First-principles data

WAu19Sn4 in R3 by vdW-DF-cx => D(E) averaged from about 0.4 eV below to about 0.4 eV above EF 0.377 states/eV per atom
La3RhAl3Ge2 in No. 157 by r2SCAN+SOC => D(E) averaged from about 0.4 eV below to about 0.4 eV above EF 0.389 states/eV per atom
Zn7S6Te in No. 1, Cl substituting for S (Cl_{S}) (site 5 of 6), 1 in 12 by HSE06 hybrid DFT => substitution energy E_sub 2.01 eV
(010)-oriented TiMo surface in No. 59, 4.4 Å film by BLYP => D(E) averaged from about 0.2 eV below to about 0.2 eV above EF 1.285 states/eV per atom
Hg2Mo2O7 in P2/c, Cd substituting for Hg, 1 in 8 by HSE06 hybrid DFT => substitution energy E_sub -0.66 eV
Ta5W3 in R32 by r2SCAN meta-GGA => theoretical density 17.19 g/cc, mean NN distance 2.669 Å, cell parameter a 7.368 Å, lattice parameter c 8.979 Å, average distance between W and its 12 nearest neighbours 2.983 Å, average distance between Ta and its 12 nearest neighbours 2.956 Å
BaAl2S2Se2 in No. 66, neutral Li interstitial (Li_{i}), 42-atom cell by PBEsol+D3(BJ) => theoretical widest DOS gap near the Fermi level EF 2.798 eV, theoretical E_gap (HOMO-LUMO) 0.154 eV
Hf3Zr3NbN8 in R-3m, V substituting for Zr, 1 in 6 by GGA-PBEsol => cell parameter a 6.314 Å, lattice parameter c 15.41 Å, ⟨d⟩ from the doped site to its 6 NNs 2.207 Å, change in average atomic volume -1.677 %
(11-20)-oriented KUF6 surface in No. 148, 7.7 Å film by EV93 => magnetic moment per atom 0.12 Bohr magnetons per atom
Sr4SbAs in P4/mmm, Y substituting for Sr, 1 in 16 by r2SCAN meta-GGA => substitution energy E_sub 0.76 eV
MgGaVS3Se in Cm by MACE-MPA-0 (machine-learned potential) => ΔHf -0.79 eV/atom
Ba2MgP2 in No. 36 by r2SCAN+SOC => harmonic mean of the directional hole effective masses 0.557 m_e